1. quartz (SiO2) (space group P3_221, trigonal), (0001)-oriented surface, 5.5 Å slab: DFT-PBE (remark: doubtful: it includes the strain energy of another functional's geometry) surface energy 2.2 J/m2 [experiment: SiO2 (quartz, P3121): mean surface energy = 0.78 J/m² (powder)]
2. FeB-type HfSi(100) surface (space group Pnma, orthorhombic), 13.8 Å slab: DFT-PBEsol (remark: doubtful: it includes the strain energy of another functional's geometry) surface energy 2.7 J/m2
3. fcc Co(111) surface, 6.1 Å slab: SevenNet-l3i5 (machine-learned potential) surface energy 2.1 J/m2 [experiment: Co (Fm-3m): mean surface energy = 2.282 J/m² (high temperature, near melting point)]
4. Sn2F3I(110) surface (space group Cmcm, orthorhombic), 12.2 Å slab: DFT-PBEsol surface energy 0.2 J/m2
5. hexagonal CrSi2(0001) surface, 8.4 Å slab: DFT-PBEsol surface energy 2.2 J/m2
6. AgInGe2O6 (space group R-3), (11-20) surface, 5.2 Å film: DFT-PBEsol surface energy 0.5 J/m2
7. hexagonal FeGe (space group P6/mmm), (10-10) surface, 10.0 Å film: PET-OMat-S (machine-learned potential) surface energy 1.5 J/m2
8. RhCo(001) surface (space group C2/m, monoclinic), 7.9 Å slab: SevenNet-0 (machine-learned potential) surface energy 1.9 J/m2
9. WC-type NbN(11-20) surface, 5.9 Å slab: DFT-PBEsol (remark: doubtful: it includes the strain energy of another functional's geometry) surface energy 3.1 J/m2
10. tetragonal LaC2(110) surface, 5.6 Å slab: PET-OMat-S (machine-learned potential) surface energy 0.5 J/m2
11. CoAlO3(10-11) surface (space group R-3, rhombohedral), 7.9 Å slab: DFT-PBE (remark: doubtful: it includes the strain energy of another functional's geometry) surface energy 2.3 J/m2
12. TlGaAlP3(010) surface (space group Imm2, orthorhombic), 4.0 Å slab: DFT (LDA) (remark: doubtful: it includes the strain energy of another functional's geometry) surface energy 0.7 J/m2
13. geikielite (MgTiO3) (space group R-3), (11-20) surface, 5.1 Å film: DFT-PBEsol (remark: doubtful: it includes the strain energy of another functional's geometry) surface energy 1.4 J/m2
14. MgWO4(110) surface (space group I4_1/amd, tetragonal), 9.5 Å slab: PET-MAD-S 1.6 (machine-learned potential) surface energy 0.6 J/m2
15. Cd2ZnSeTe2(010) surface (space group Imm2, orthorhombic), 10.9 Å slab: DFT-r2SCAN surface energy 0.3 J/m2
16. ZrNiSi2(100) surface (space group Pmn2_1, orthorhombic), 3.8 Å slab: DFT-PBEsol surface energy 1.7 J/m2